DFT results

According to HSE, the (10-11) surface of RbBS2 (space group R-3c) (11.2 Å film) has a surface energy per unit area of 0.14 J m⁻².
According to HISS, the (100) surface of Sc4SiPS2 (space group I-4m2) (10.5 Å film) (remark: doubtful: it includes the strain energy of another functional's geometry) has a surface energy per unit area of 0.77 J m⁻².
At the GGA-PBEsol level, BaMgAsF(100) (space group #129) (10.9 Å slab) shows a surface energy per unit area of 0.80 J m⁻².
According to HSEsol, the (010) surface of MgIn2 (space group Cm) (8.4 Å film) (remark: doubtful: it includes the strain energy of another functional's geometry) has a surface energy per unit area of 0.59 J m⁻².
At the optPBE-vdW level, ZrCuGeAs(100) (space group #129) (9.2 Å slab) (remark: doubtful: it includes the strain energy of another functional's geometry) shows a surface energy per unit area of 1.52 J m⁻².
According to LDA, the (100) surface of SrMg2Sn2 (space group P4/nmm) (9.5 Å film) (remark: doubtful: it includes the strain energy of another functional's geometry) has a surface energy per unit area of 0.69 J m⁻².
According to GGA-PBEsol, RbAuC2(110) (space group #123) (15.8 Å slab) has a surface energy per unit area of 0.13 J m⁻².
According to GGA-PBEsol, La2PtAs(001) (space group #63) (8.7 Å slab) has a surface energy per unit area of 1.16 J m⁻².